DFT results

1. Cr2TaMoC4 (P2/m): r2SCAN+rVV10 near-Fermi-level density of states (DOS, window half-width ≈ 0.2 eV) 0.423 states/eV per atom, spin polarization near the Fermi level 20.78 %, maximum local spin moment 2.266 Bohr magnetons
2. LaAu2PdGa2 (P-3m1): DFT (PBEsol) near-Fermi-level density of states (DOS, window half-width ≈ 0.2 eV) 0.406 states/eV per atom
3. PdCoO2 delafossite, +3% [1-100]/[0001] shear strain: HSE12s near-Fermi-level density of states (DOS, window half-width ≈ 0.2 eV) 0.071 states/eV per atom, strain energy 2.032 meV/atom, shear component of the stress tensor 2.167 GPa
4. Hf2Zr3N4 (P-3m1), under an applied pressure of 3 GPa: r2SCAN meta-GGA near-Fermi-level density of states (DOS, window half-width ≈ 0.2 eV) 0.379 states/eV per atom
5. Lu3ScGe4 (Cm), +1% biaxial strain parallel to (010): DFT (PBEsol) near-Fermi-level density of states (DOS, window half-width ≈ 0.2 eV) 0.443 states/eV per atom, strain energy 2.427 meV/atom, average in-plane stress (tensile positive) 1.883 GPa
6. Nb2Se (P4/nmm), -1% biaxial strain parallel to (001): rev-vdW-DF2 near-Fermi-level density of states (DOS, window half-width ≈ 0.2 eV) 0.696 states/eV per atom
7. Sc3Pt2Ga (Immm), -1% biaxial strain parallel to (010): r2SCAN meta-GGA near-Fermi-level density of states (DOS, window half-width ≈ 0.2 eV) 0.502 states/eV per atom, strain energy 2.140 meV/atom, average in-plane stress (tensile positive) -1.539 GPa
8. B2 TiPd (Pm-3m), under an applied pressure of 7.5 GPa: DFT-LDA near-Fermi-level density of states (DOS, window half-width ≈ 0.2 eV) 1.454 states/eV per atom, mean carrier speed at the Fermi energy 3.842 10⁵ m/s
9. Co4PdCu (P-6), keeping the Co4NiCu lattice: r2SCAN meta-GGA near-Fermi-level density of states (DOS, window half-width ≈ 0.2 eV) 0.658 states/eV per atom, spin polarization near the Fermi level -60.76 %, maximum local spin moment 1.938 Bohr magnetons, orbital magnetic moment of the most magnetic element 0.074 Bohr magnetons
10. Ni2RhAl4 (R-3m): DFT (PBEsol) near-Fermi-level density of states (DOS, window half-width ≈ 0.2 eV) 0.249 states/eV per atom, Voigt–Reuss–Hill shear modulus 98.65 GPa, modulus of elasticity (Hill average) 243.8 GPa, elastic modulus C11 288.9 GPa, elastic modulus C12 98.88 GPa, elastic modulus C13 79.61 GPa
11. V3Mo2 (R-3m), uniaxial strain ∥ [11-20]: +3%: r2SCAN meta-GGA near-Fermi-level density of states (DOS, window half-width ≈ 0.2 eV) 0.938 states/eV per atom, strain energy 5.141 meV/atom, uniaxial tensile stress (negative in compression) 3.182 GPa
12. In2Al2As3Sb (R3m), keeping the In2Al2P3Sb lattice: DFT (PBEsol) near-Fermi-level density of states (DOS, window half-width ≈ 0.2 eV) 0.062 states/eV per atom
13. HfMo5 (Cmmm), on the lattice of TiMo5: HSE06 hybrid DFT near-Fermi-level density of states (DOS, window half-width ≈ 0.2 eV) 0.352 states/eV per atom
14. Co7Al (Fm-3m), +1.5% biaxial strain in the (001) plane: AM05 near-Fermi-level density of states (DOS, window half-width ≈ 0.2 eV) 1.452 states/eV per atom, spin polarization near the Fermi level -51.49 %, maximum local spin moment 1.372 Bohr magnetons, strain energy 3.442 meV/atom, average in-plane stress (tensile positive) 3.248 GPa
15. TiCoCuNi (F-43m), on the lattice of TiCoCuAl: r2SCAN+SOC (remark: doubtful) near-Fermi-level density of states (DOS, window half-width ≈ 0.2 eV) 0.805 states/eV per atom, maximum local spin moment 1.695 Bohr magnetons, maximum on-site orbital magnetic moment (absolute value) 0.058 Bohr magnetons
16. Al4N2PAs (R3m), +3.6% biaxial strain in the (11-20) plane, other dimensions held: DFT (PBEsol) near-Fermi-level density of states (DOS, window half-width ≈ 0.2 eV) 0.137 states/eV per atom, strain energy 30.40 meV/atom, average in-plane stress (tensile positive) 8.114 GPa
17. IrGe (Pnma), at 6 GPa: r2SCAN meta-GGA near-Fermi-level density of states (DOS, window half-width ≈ 0.2 eV) 0.490 states/eV per atom
18. MnB2 (R-3m): r2SCAN meta-GGA near-Fermi-level density of states (DOS, window half-width ≈ 0.2 eV) 0.535 states/eV per atom
19. bcc Ta: TPSS near-Fermi-level density of states (DOS, window half-width ≈ 0.2 eV) 1.350 states/eV per atom, mean carrier speed at the Fermi energy 5.886 10⁵ m/s
20. Cr3Ru (Pm-3n), keeping the Cr3Co lattice: DFT (PBEsol) near-Fermi-level density of states (DOS, window half-width ≈ 0.2 eV) 1.279 states/eV per atom, Voigt–Reuss–Hill shear modulus 143.1 GPa, modulus of elasticity (Hill average) 385.6 GPa, elastic modulus C11 671.5 GPa, elastic modulus C12 296.2 GPa, elastic modulus C44 119.2 GPa
21. CuZnO2 (P3m1), +2% uniaxial strain along [1-100]: r2SCAN+rVV10 near-Fermi-level density of states (DOS, window half-width ≈ 0.2 eV) 0.695 states/eV per atom, mean carrier speed at the Fermi energy 2.132 10⁵ m/s
22. YSc2Te3 (P-3m1): LAK near-Fermi-level density of states (DOS, window half-width ≈ 0.2 eV) 0.670 states/eV per atom
23. MnPtCu2 (P4/mmm), under an applied pressure of 5 GPa: DFT (PBEsol) near-Fermi-level density of states (DOS, window half-width ≈ 0.2 eV) 0.358 states/eV per atom, mean carrier speed at the Fermi energy 4.910 10⁵ m/s, spin polarization near the Fermi level -24.24 %, maximum local spin moment 3.761 Bohr magnetons, MAE per atom (> 0 for easy axis) -0.304 meV/atom, MCA energy density (+ easy axis, − easy plane) -3.867 MJ/m³
24. HfNi2Si2 (I4/mmm), +1% [110] uniaxial strain, lateral dimensions fixed: r2SCAN meta-GGA near-Fermi-level density of states (DOS, window half-width ≈ 0.2 eV) 0.485 states/eV per atom, strain energy 1.051 meV/atom, uniaxial tensile stress (negative in compression) 2.767 GPa
25. Y5P4Sb (R-3m): SCAN near-Fermi-level density of states (DOS, window half-width ≈ 0.2 eV) 0.139 states/eV per atom
26. PbMoF6 (I4/m): DFT-LDA near-Fermi-level density of states (DOS, window half-width ≈ 0.2 eV) 0.948 states/eV per atom, spin polarization near the Fermi level 100 %, maximum local spin moment 1.610 Bohr magnetons
27. WCo2 (Fd-3m), ferromagnetically ordered: TM near-Fermi-level density of states (DOS, window half-width ≈ 0.2 eV) 1.571 states/eV per atom, spin polarization near the Fermi level -15.65 %, maximum local spin moment 0.423 Bohr magnetons
28. WFeIr2 (P4/mmm): mTASK near-Fermi-level density of states (DOS, window half-width ≈ 0.2 eV) 0.455 states/eV per atom, mean carrier speed at the Fermi energy 4.920 10⁵ m/s
29. Sc2PtAl4Pb2 (I4/mmm), on the lattice of Sc2PtAl4Ge2: TPSS near-Fermi-level density of states (DOS, window half-width ≈ 0.2 eV) 0.318 states/eV per atom
30. La2PdSb2 (P63/mmc), under an applied pressure of 1.5 GPa: HSE06 hybrid DFT near-Fermi-level density of states (DOS, window half-width ≈ 0.2 eV) 0.131 states/eV per atom
31. Cr2Ir2CoNi (Pm): vdW-DF2 near-Fermi-level density of states (DOS, window half-width ≈ 0.2 eV) 1.154 states/eV per atom
32. Al4NP2Sb (Pm): r2SCAN meta-GGA near-Fermi-level density of states (DOS, window half-width ≈ 0.2 eV) 0.125 states/eV per atom